Formula, Symmetry, Method, HSE06 band gap [eV]
CaIn2P2, P63/mmc, HSE06 hybrid DFT, 1.12